Simulation summary

Q: What does HISS give for the (100) surface of GeSi3 [Pmmn] (11.7 Å film, hydrogen-capped)?
A: The ionisation energy is 5.18 eV.

Task: estimate the HSE06 result for Nb₉Pd₂₅Au₂ [Immm, no. 71] (middle pair).
Answer: density of states within about 0.4 eV of the Fermi energy 0.381 states/eV per atom

Task: estimate the r2SCAN+D4 result for BaMgO₂ [P4/nmm, no. 129].
Answer: conduction-band effective mass 0.52 m_e

Task: estimate the r²SCAN result for the (100) facet of Sc₃Pd₇ [C2/m, no. 12] (21.1 Å thick film).
Answer: density of states within about 0.2 eV of the Fermi energy 0.343 states/eV per atom

Q: What does r2SCAN+SOC give for TiIr₃ [P6₃/mmc, no. 194]?
A: The density of states within about 0.4 eV of the Fermi energy is 0.796 states/eV per atom.

Q: What does r2SCAN+SOC give for the (001) facet of BaAs₂P [C2/m, no. 12] (4.5 Å thick film) (remark: doubtful: it includes the strain energy of another functional's geometry)?
A: The surface energy σ is 0.44 J/m^2.

Q: What does LDA give for a neutral vacant Ge site (Vac_Ge) in Ti₅Ge₃O [P6₃/mcm, no. 193] (36-atom simulation cell, with respect to the elemental phases) (remark: doubtful: it includes the strain energy of another functional's geometry)?
A: The defect formation energy is 3.75 eV.

Task: estimate the N12 result for the (11-20) facet of WTiSi₂C₄ [P3m1, no. 156] (4.7 Å thick film).
Answer: calculated band gap E_g 0.00 eV

Task: estimate the r²SCAN result for Fe [Fm-3m, no. 225].
Answer: density of states within about 0.2 eV of the Fermi energy 0.796 states/eV per atom, Fermi velocity averaged over the Fermi surface 4.462 10⁵ m/s and spin polarization around the Fermi energy -67.03 %

Task: estimate the r²SCAN result for C replacing P (C_P) (site 1 of 4) in In₂PAs [R3m, no. 160] (1 of 12 replaced).
Answer: calculated maximum gap around the Fermi energy 0.332 eV and calculated energy separation between the highest filled and lowest empty states 0.000 eV

Task: estimate the r²SCAN result for Bi replacing As (Bi_As) in rock-salt InAs [Fm-3m, no. 225] (1 of 16 replaced).
Answer: a 5.727 angstrom, mean dopant-site bond length (CN = 6) 3.021 angstrom and relative variation of the volume per atom 2.274 %

Q: What does r²SCAN give for Cl substituting for B (site 1 of 5) in MgB7 [C2/m] (1 in 56)?
A: The a is 10.13 angstrom, the b-axis length is 10.62 angstrom, the cell parameter along the c axis is 6.007 angstrom and the relative variation of the volume per atom is 3.390 %.

Experiment gives Ni3B (Pnma) a band gap of 0 eV (a metal, no gap).
Task: estimate the HSE06 result for Ni₃B [I-42m, no. 121].
Answer: calculated band gap E_g 0.00 eV

Task: estimate the r²SCAN result for neutral Cu in an interstitial position (Cuᵢ) in MgGa₂HfO₆ [R3, no. 146] (supercell of 40 atoms).
Answer: calculated maximum gap around the Fermi energy 1.454 eV and calculated energy separation between the highest filled and lowest empty states 0.000 eV

Q: What does optPBE-vdW give for Mg substituting for Cu in Sr2CuZn2Sb3 [P63/mmc] (1 in 6)?
A: The energy of substitution is 0.44 eV.

Task: estimate the r²SCAN result for Zn replacing Cu (Zn_Cu) in Zr₃PdCu₂Al₃ [P-62m, no. 189] (1 of 12 replaced).
Answer: density of states within about 0.4 eV of the Fermi energy 0.477 states/eV per atom

Q: What does PBEsol give for Si replacing Sb (Si_Sb) in half-Heusler ZrRuSb (1 of 8 replaced)?
A: The energy of substitution is 0.80 eV.

Task: estimate the PET-OMAD-S (machine-learned potential) result for Sb replacing Ge (Sb_Ge) (site 2 of 8) in Co₃Ni₅Ge₈ [Pm, no. 6] (1 of 16 replaced).
Answer: energy of substitution 0.47 eV

Q: What does HSE06+D3(BJ) give for In₃TeF₇ [Cm, no. 8]?
A: The calculated band gap E_g is 3.28 eV.

Task: estimate the PET-OMat-S (machine-learned potential) result for a neutral vacant N site (Vac_N) in Sc₃AlN₂ [P6₃/mmc, no. 194] (48-atom simulation cell, with respect to the elemental phases).
Answer: defect formation energy 4.57 eV

Q: What does HSE06 give for the (010) facet of InAlSe₂ [P-1, no. 2] (20.2 Å thick film)?
A: The electron affinity (EA) is 4.01 eV.

Q: What does PBEsol give for Mn replacing Co (Mn_Co) (site 1 of 2) in BaCoO₃ [R-3m, no. 166] (1 of 6 replaced)?
A: The density of states within about 0.4 eV of the Fermi energy is 0.553 states/eV per atom, the spin polarization around the Fermi energy is -47.55 %, the total magnetization of the cell is 7.978 μ_B and the largest local magnetic moment (spin contribution) is 2.318 μ_B.

Q: What does LDA give for a neutral vacant Li site (Vac_Li) in a sheet of LiH₂N (48-atom simulation cell, with respect to the elemental phases) (remark: doubtful: it includes the strain energy of another functional's geometry)?
A: The defect formation energy is 3.27 eV.

Q: What does PBEsol give for the (11-20) facet of Ge₆SiC [R3m, no. 160] (7.6 Å thick film) (remark: doubtful: the gap is so narrow that the bands may be crossed or inverted)?
A: The calculated direct band gap is 0.253 eV.

Task: estimate the HISS result for a two-dimensional crystal of Mo₂S₂SeTe.
Answer: calculated maximum gap around the Fermi energy 2.010 eV and calculated energy separation between the highest filled and lowest empty states 2.010 eV

Q: What does PBEsol give for Cd3Se2Te [I-4m2] (remark: doubtful: it relaxed to a cell whose proportions differ from the given one's by over 8%)?
A: The Hill shear modulus is 14.63 GPa, the Young's modulus (Voigt–Reuss–Hill average) is 39.85 GPa, the Poisson's ratio ν_H in the Hill approximation is 0.362, the longitudinal sound speed in the polycrystalline material is 3.442 km s⁻¹, the transverse wave speed c_T in a polycrystalline solid is 1.599 km s⁻¹ and the Debye temperature from elastic constants is 172.3 K.

Q: What does r2SCAN+SOC give for MgPtAgGa [F-43m, no. 216]?
A: The density of states within about 0.2 eV of the Fermi energy is 0.289 states/eV per atom and the Fermi velocity averaged over the Fermi surface is 10.95 10⁵ m/s.

Q: What does r²SCAN give for the (11-20) surface of YSc2N [R-3m] (8.1 Å film)?
A: The surface energy σ is 1.29 J/m^2.

Q: What does r²SCAN give for YFe₆Si₆ [P6/mmm, no. 191]?
A: The density of states within about 0.4 eV of the Fermi energy is 0.466 states/eV per atom, the spin polarization around the Fermi energy is -16.81 % and the largest local magnetic moment (spin contribution) is 2.239 μ_B.

Task: estimate the MACE-MPA-0 (machine-learned potential) result for the (100) facet of PrCu₂Si₂ [I4/mmm, no. 139] (6.0 Å thick film).
Answer: surface energy σ 1.38 J/m^2

Task: estimate the HSE06 result for a neutral Nb vacancy (site 3 of 3) in ZrNb5N6 [P-6m2] (48-atom cell).
Answer: density of states within about 0.4 eV of the Fermi energy 0.206 states/eV per atom

Task: estimate the PBEsol result for a neutral vacant In site (Vac_In) in PuIn₃ [Pm-3m, no. 221] (supercell of 32 atoms).
Answer: density of states within about 0.4 eV of the Fermi energy 1.668 states/eV per atom, total magnetization of the cell 0.000 μ_B and largest local magnetic moment (spin contribution) 5.232 μ_B